With r2SCAN, we obtain for trigonal Ga3Al2BAs6 (space group P3m1) a lowest ω_opt(Γ) (< 0 if imaginary) of 43.58 1/cm.
Calculations on cubic Na4Ca4As3P (space group P-43m) with HLE16 (remark: doubtful) yield a directionally averaged hole effective mass (harmonic mean) of 4.656 m0.
With PET-OMat-S (machine-learned potential), we obtain for orthorhombic ordered LaP0.75Sb0.25 (space group Cmmm) a bulk modulus K of 64 GPa.
Calculations on ScTa3Zr2 (space group P-62m) with r2SCAN-L yield an E_f of 0.23 eV atom⁻¹.